Computed values

Q: What does r²SCAN molecular dynamics give for the recoil ejection of Ru from the surface of bare Ru(10-10) (kick along the outward normal to the Ru atom, which has 8 Ru-Ru bonds to the surface and is outermost, 0.92 nm² cell at 0 K, one trajectory after a recoil of 8.388 eV)?
A: The magnetic moment within the Ru's atomic spheres (at 14.47 fs) is 1.97 μB, the magnetic moment within the Ru's atomic spheres (at 26.91 fs) is 2.58 μB, the magnetic moment within the Ru's atomic spheres (at 43.72 fs) is 2.89 μB, the magnetic moment within the Ru's atomic spheres (at 63.71 fs) is 2.93 μB, the magnetic moment within the Ru's atomic spheres (at 84.07 fs) is 2.98 μB and the magnetic moment within the Ru's atomic spheres (at 114.57 fs) is 3.12 μB.

Q: What does DFT-r2SCAN give for an O atom (bonded to 2 In and 1 Zn; 3.72 Å from the defect) at interstitial H (charge -1; as a hydroxyl; nearest metals In at 2.5 Å, In at 2.6 Å, Zn at 2.6 Å, Zn at 2.7 Å and Zn at 2.7 Å) in amorphous multicomponent oxide with In, Ga and Zn cations in a mole ratio of 3:1:2 (remark: not checked against measurements; a learned potential made the glass; metals trap two of the electrons, and in HSE06 such forms are almost never as stable as charge +1; includes a lasting rearrangement of the glass; without the cell's charged background, about 0.2 eV higher per unit of positive charge; with the core hole its sign may differ)?
A: The initial-state O 1s binding-energy shift (relative to its element's mean in the defect-free film) is -0.35 eV and the initial-state O 1s binding-energy shift (relative to the same atom without the defect) is 0.16 eV.

Task: estimate the DFT-PBEsol result for vacancies created by randomly removing Si atoms in rhodium monosilicide [No. 62] (12.0 per 100 lattice sites, or 24% of the Si sites) (remark: the lattice partly rebuilt itself on relaxing; a cell changed shape, which a film might not allow; not fully relaxed).
Answer: typical distance from Si to the nearest Si 2.67 Å, typical distance from Si to the nearest Rh 2.34 Å and typical distance from Rh to the nearest Rh 2.77 Å

Q: What does DFT-HSE06 give for Zn_Al–V_Al in sapphire (aluminum(III) oxide) (in its lowest form at each charge) (remark: the spin is unsure; the supercell may bias an open shell's anisotropy; not checked against measurements)?
A: The transition level above the valence band top at a hydrostatic volume change of -1.5% (-1/-2) is 1.837 eV, the transition level above the valence band top at a hydrostatic volume change of +1.5% (-1/-2) is 1.796 eV, the transition level above the valence band top at -2% biaxial strain in the (001) plane (-1/-2) is 1.786 eV, the transition level above the valence band top at +2% biaxial strain in the (001) plane (-1/-2) is 1.634 eV, the transition level above the valence band top at -1% strain under uniaxial stress along [100] in the most favourable orientation (-1/-2) is 1.794 eV and the transition level above the valence band top at +1% strain under uniaxial stress along [100] in the most favourable orientation (-1/-2) is 1.781 eV.

Task: estimate the r²SCAN+rVV10 result for the ligand transfer F* + HCOOH → HCOO* + HF, which hands HCOO to a top Si atom (originally bonded to 3 O and 1 F) on a-SiO2 surface, F surface density 4.1 nm⁻² (1.45 nm² cell) (remark: not checked against measurements; one patch of a glass that a learned potential made; the surface is metastable, as it has a lower form).
Answer: adsorption energy before reaction (negative if bound) -0.59 eV, reaction energy (from the separated reactants to the separated products) 0.55 eV, reaction energy (from the separated reactants to the adsorbed products, before desorption) 0.00 eV and desorption energy of the gaseous product 0.55 eV

Task: estimate the DFT (LDA) result for (Mg, Si) co-doped layered hexagonal AlN with 16.7% Mg and 16.7% Si on the cation sites, layers held flat (clamped to the wurtzite phase's (0001) plane at -1% biaxial strain, one quasi-random Al32Mg8Si8N48 cell) (remark: not checked against measurements).
Answer: lattice constant a 3.069 Å and lattice constant c 4.454 Å

Task: estimate the transition-state theory on r²SCAN+rVV10 result for the reaction Si-N + HBr → Si-Br + H-N of one molecule with one Si-N bond in SiOCN glass (H atomic fraction 11%, model stoichiometry Si40O40N18C10H14) (at one 1.74 Å bond picked as typical, with the attacked Si bonded to 3 O and 1 N, and the leaving N to 1 H and 2 Si at angles of 107° and 139° to the bond) (remark: not checked against measurements; the glass is a bond-switching model; the attacked bond doesn't fully break; no tunnelling or back reaction).
Answer: log10 of the prefactor in s⁻¹ (including the zero-point term, 900 °C) 12.1

Q: What does LAK on r²SCAN geometries give for V-doped β-Ga2O3 (C2/m, 8.33% of Ga sites substituted, 3.2×10²¹ cm⁻³) (periodic array of neutral dopants, site beside 6 O, at the undoped r2SCAN lattice, no spin-orbit coupling) (remark: not checked against measurements)?
A: The calculated mean energy of the second-lowest majority-spin impurity band in the gap (above the valence band edge) is 2.26 eV, the calculated bottom of the second-lowest majority-spin impurity band in the gap (above the valence band edge) is 2.22 eV, the calculated top of the second-lowest majority-spin impurity band in the gap (above the valence band edge) is 2.32 eV, the filling of the second-lowest majority-spin impurity band in the gap is 100 %, the share on V of the second-lowest majority-spin impurity band in the gap is 85 % and the share on V's neighbors of the second-lowest majority-spin impurity band in the gap is 10 %.

Q: What does DFT-r2SCAN give for the 17 non-hydroxyl O atoms (those within 4 Å of the defect) at an O vacancy holding two H (charge +2; as one H on metal and a hydroxyl; the missing O was bonded to 3 In and 1 Ga; nearest metals In at 2.1 Å, In at 2.2 Å, Ga at 2.4 Å, In at 2.4 Å and Ga at 3.7 Å) in amorphous multicomponent oxide with In, Ga and Zn cations in a mole ratio of 3:2:1 (remark: not checked against measurements; a learned potential made the glass; without the cell's charged background, about 0.2 eV higher per unit of positive charge)?
A: The mean initial-state O 1s binding-energy shift (relative to the same atoms without the defect) is 0.15 eV.

Task: estimate the ωB97M-V/SMD//B3LYP-D4 result for aqueous-phase Hf–O bond breaking by the HF2⁻ anion in hafnium silicate modeled by the HfF3-OSi(OH)3 cluster (3 further explicit waters, etchant at 1 mol/L, a path on which the metal first binds the new group) (remark: this method missed its lab check; includes the metal's uptake of water; the metal may hold too few waters; forms with a further bridge, which can be much lower, were left out).
Answer: Gibbs energy of the second transition state relative to the separated reactants (Hf-F forms and H transfer, 25 °C) -80.9 kJ/mol, Gibbs energy of the second intermediate relative to the separated reactants (with the bond whole and a new group other than water on the metal, 25 °C) -125.1 kJ/mol and Gibbs energy of the third intermediate relative to the separated reactants (with the bond whole and a new group other than water on the metal, 25 °C) -134.6 kJ/mol

Q: What does RPBE//r²SCAN+rVV10 give for the reaction F(g) → F(surface) on Si(111)-F surface with 5.2 nm⁻² of additional adsorbed F on top of one F per top Si atom (1.15 nm² cell) (remark: r2SCAN+rVV10 missed its lab check on metals; a rebuilt layer, which a real surface needn't reach)?
A: The mean reaction energy (from zero up to this coverage) is -4.41 eV.

Task: estimate the DFT-r2SCAN result for a Ga atom (bonded to 4 O; 3.10 Å from the defect) at interstitial H (charge +1; as a hydroxyl; nearest metals Ga at 2.3 Å, In at 2.6 Å, In at 2.8 Å, Ga at 3.1 Å and In at 3.2 Å) in amorphous multicomponent oxide with In, Ga and Zn cations in a mole ratio of 2:1:1 (remark: such values missed their lab check; a learned potential made the glass; includes a lasting rearrangement of the glass).
Answer: quadrupole coupling C_Q of ⁷¹Ga -9.9 MHz and field-gradient asymmetry η 0.61

Q: What does DFT-r2SCAN give for the Bi_B defect in titanium diboride [No. 191]?
A: The Bader charge of Bi is -0.76 e, the magnetic moment of Bi is 0 μB, the relaxation volume is 24.2 Å³, the shortest Bi-B distance is 2.10 Å and the shortest Bi-Ti distance is 2.56 Å.

Q: What does LAK on r²SCAN geometries give for an O atom (bonded to 3 In and 1 Ga; 3.60 Å from the defect) at an O vacancy holding two H (charge 0; as two H on metals; the missing O was bonded to 3 In and 1 Ga; nearest metals Ga at 2.1 Å, In at 2.2 Å, In at 2.2 Å, In at 2.3 Å and In at 3.6 Å) in amorphous indium gallium oxide with an atomic In:Ga ratio of 3:1 (remark: such values missed their lab check; a learned potential made the glass)?
A: The quadrupole coupling C_Q of ¹⁷O is -2.94 MHz.

Task: estimate the r²SCAN+rVV10 result for Si2Cl6 adsorption on OH- and H-covered Ge(100)-2×1, one OH and one H per dimer, all OH on the same side of the row (coverage 0.78 per nm², intact) (remark: partly dissociated, with a bond stretched by over 18%).
Answer: deformation energy of the surface 0.77 eV, deformation energy of the adsorbate 2.78 eV, interaction energy of the deformed adsorbate and surface -4.37 eV and nonlocal dispersion term of the adsorption energy -0.56 eV

Q: What does transition-state theory on PBEsol give for a single W adatom at a close-packed step of Ta(110) (remark: the same calculation in r2SCAN+rVV10 missed its lab check on barriers)?
A: The rate per path of descending the step by a hop (25 °C) is 2.6e-30 s⁻¹, the rate per path of descending the step by a hop (100 °C) is 7.1e-22 s⁻¹, the rate per path of descending the step by a hop (250 °C) is 2.9e-12 s⁻¹ and the rate per path of descending the step by a hop (400 °C) is 6.1e-07 s⁻¹.

Q: What does r²SCAN on r²SCAN+rVV10 geometries give for a Si atom (bonded to 2 H and 2 Cl, and to O of the surface) of intact adsorbed SiH2Cl2 on hydroxylated (001) face of anatase-phase TiO2 bearing 4.7 terminal OH groups per square nanometer (coverage 0.78 per nm²) (remark: the real surface's full reconstruction is left out; partly dissociated, with a bond stretched by over 18%)?
A: The Bader charge of Si (ground state) is 2.84 e, the Bader charge of Si (with the core hole, counting its charge) is 2.23 e and the adsorbate's gain of Bader electrons with the core hole (which overstates the charge transfer) is 0.34.

Q: What does PBEsol + harmonic transition-state theory on rescaled r²SCAN geometries and vibrations give for phosphorus hopping between interstitial positions in dititanium nitride [No. 136] (at rest P takes a site of N and pushes that atom out, in the fastest direction, along [001], under 1 bar each of PH3 and H2, as if the solution stayed dilute and no compound formed) (remark: not checked against measurements; the lowest interstitial has a host atom off its site, which may take a high barrier to reach; in the undisturbed crystal it would dissolve less, bind to vacancies more strongly and perhaps move faster; one saddle of the network is mostly a move of host atoms, with an assumed prefactor; a lower path may have been missed; reaching this path from the most stable site may cost more; beyond the dilute limit, so only a formal value)?
A: The log10 of the permeability in atoms/(m s) (800 °C) is 17.1.

Task: estimate the r²SCAN molecular dynamics result for the recoil ejection of S from the surface of S-for-O substituted monoclinic HfO2(-111) at 3.1 atoms/nm², from an initially bare slab (kick along the outward normal to the S atom, which has 2 S-Hf bonds to the surface and is outermost, 1.31 nm² cell at 0 K, one trajectory after a recoil of 7.964 eV).
Answer: kinetic energy of the S along the normal (at 95.75 fs) 0.82 eV

Q: What does DFT-HSE06 give for O_As–Si_Ga in ZB gallium monoarsenide (in its lowest form at each charge)?
A: The change in formation energy at a hydrostatic volume change of -1.5% (charge 0) is -157 meV, the change in formation energy at a hydrostatic volume change of +1.5% (charge 0) is 143 meV, the change in formation energy at -2% biaxial strain in the (001) plane in the most favourable orientation (charge 0) is -626 meV, the change in formation energy at +2% biaxial strain in the (001) plane in the most favourable orientation (charge 0) is 39 meV, the change in formation energy at -1% strain under uniaxial stress along [110] in the most favourable orientation (charge 0) is -164 meV and the change in formation energy at +1% strain under uniaxial stress along [110] in the most favourable orientation (charge 0) is -9 meV.

Q: What does DFT-HSE06 give for interstitial H near the interface of GeO2 on Ge(001) (0.1 Å into the Ge from interface 2, bonded to 1 O at charge +1, bonded to 1 O at charge -1) (remark: one site in one model; the H stays a proton, with its electrons on the stack's own atoms; this method missed its lab check)?
A: The effective correlation energy U (charge 0) is -0.77 eV.

Task: estimate the r²SCAN+rVV10 result for CoSi2(111) with Si–Co–Si trilayer termination and 3.6 S atoms nm⁻² adsorbed on the initially clean surface (1.10 nm² cell) (remark: a rebuilt layer, which a real surface needn't reach).
Answer: mean Bader charge before the modification (surface Co bonded to 1 S of the added atoms) -1.02 e, mean Bader charge after the modification (surface Co bonded to 1 S of the added atoms) -0.70 e, mean length of the intact back bonds to Si before the modification (surface Co bonded to 1 S of the added atoms) 2.290 Å and mean length of the intact back bonds to Si after the modification (surface Co bonded to 1 S of the added atoms) 2.311 Å

Task: estimate the r²SCAN on HSE06 geometries result for Sc_Mg–V_O in periclase (magnesium monoxide) (charge 0, spin 1/2, about C2v symmetry, nucleus: Mg with 5 O at 2.07 to 2.14 Å, 2.93 Å from the atom with the most spin, mean of 2 alike).
Answer: quadrupole coupling eQVzz/h of ²⁵Mg -3.83 MHz and net spin on the atom (in its Voronoi cell) 0.091 electrons

Task: estimate the LAK on r²SCAN geometries result for an O atom (bonded to 1 Ga and 2 Zn; 2.41 Å from the defect) at an O vacancy with one H 2.4 Å away (charge -1; as H on metal; the missing O was bonded to 1 Ga and 2 Zn; the metals nearest to the vacant site are Ga at 1.4 Å, Zn at 1.6 Å, Zn at 1.7 Å, Ga at 3.3 Å and Ga at 3.4 Å) in amorphous gallium zinc oxide with an atomic Ga:Zn ratio of 1:1 (remark: such values missed their lab check; a learned potential made the glass; metals trap two of the electrons).
Answer: quadrupole coupling C_Q of ¹⁷O 3.99 MHz

Q: What does TASK on r²SCAN geometries give for Zr-doped rutile GeO2 (P42/mnm) with 2.08% of the Ge sites substituted (7.5×10²⁰ cm⁻³) (periodic array of neutral dopants, at the undoped r2SCAN lattice, no spin-orbit coupling) (remark: not checked against measurements)?
A: The band velocity relative to the undoped band's (corrected for the array's band folding, conduction band, at the level that one electron per dopant would reach) is 0.98, the spectral weight kept by the unfolded band (conduction band, at the level that one electron per dopant would reach) is 96 %, the share of the band on Zr (conduction band, at the level that one electron per dopant would reach) is 0.4 % and the share of the band on the replaced atom before doping (conduction band, at the level that one electron per dopant would reach) is 1.2 %.

Q: What does HSE06-D3(BJ)//r²SCAN+rVV10 give for the reaction Cu(NH3)2* + Br* → Cu vacancy + CuBr(NH3)2(g) at a top Cu atom (originally bonded to 3 Br) on (110)-oriented CuBr surface (1.78 nm² cell) (remark: not checked against measurements; a state is an ion pair, not a neutral adsorbed molecule; the whole slab distorted, so it may not be the real surface)?
A: The desorption energy of the etch product is 2.39 eV.

Task: estimate the HSE06 on r²SCAN geometries result for an H atom (neighbours Ga at 1.62 Å (which has 3 O), In at 2.25 Å (5 O); nearest O at 2.54 and 2.78 Å) at an O vacancy holding one H (charge +1; as H on metal; the missing O was bonded to 1 In and 2 Ga; nearest metals Ga at 1.8 Å, In at 2.2 Å, Ga at 2.5 Å, Ga at 3.4 Å and Ga at 3.8 Å) in amorphous In-Ga-Zn oxide (In:Ga:Zn = 2:3:1) (remark: such values missed their lab check, which had only other elements; a learned potential made the glass).
Answer: quadrupole coupling C_Q of ²H 0.070 MHz and field-gradient asymmetry η 0.20

Task: estimate the HSE06 on r²SCAN geometries result for an O atom (bonded to 1 Ga and 3 Zn at 1.85 to 2.10 Å) (the highest in coupling of 3 such) in amorphous gallium zinc oxide with an atomic Ga:Zn ratio of 1:2 (defect-free, quenched sample 7) (remark: such values missed their lab check; a learned potential made the glass).
Answer: quadrupole coupling C_Q of ¹⁷O 2.99 MHz

Task: estimate the RPBE//rev-vdW-DF2 result for the reaction CO* → C* + O* on Al/Co-terminated CoAl(110) precovered with 6.6 O per nm² (0.91 nm² cell).
Answer: reverse activation barrier from the separately adsorbed products 1.50 eV and energy of the transition state less that on the clean surface, both relative to the gas -0.40 eV

Q: What does PBE0-D3(BJ)/SMD//B3LYP-D4 give for the aqueous cleavage of the Si-H bond of Si(SiH3)F2-H (a cluster model of silicon) by water (helped by NH3) (3 further explicit waters, etchant at 1 mol/L, associative path) (remark: this method missed its lab check; the change with temperature is unreliable)?
A: The log10 of the Eyring rate per bond in s⁻¹ (80 °C, 1 mol/L of etchant) is 5.4.

Task: estimate the TASK on r²SCAN geometries result for cubic BN (F-43m) with C at 6.25% of the B positions and a dopant density of 5.3 × 10²¹ /cm³ (periodic array of neutral dopants, at the undoped r2SCAN lattice, site symmetry 3m, no spin-orbit coupling) (remark: not checked against measurements; the valence band edge is ill-defined).
Answer: calculated mean energy of the majority-spin C p level in the gap (above the valence band edge) 3.62 eV, calculated bottom of the majority-spin C p level in the gap (above the valence band edge) 3.15 eV, calculated top of the majority-spin C p level in the gap (above the valence band edge) 3.82 eV, filling of the majority-spin C p level in the gap 100 % and share on C of the majority-spin C p level in the gap 46 %

Q: What does LDA on PBEsol geometries give for antisite mixing between the sublattices of titanium monosilicide [No. 62] (long-range order parameter 0.90, where 1 is ordered and 0 random, begun with parallel moments) (remark: relaxed without spin)?
A: The density of states at the Fermi level is 0.50 states/(eV atom) and the energy above the perfect crystal is 0.145 eV/atom.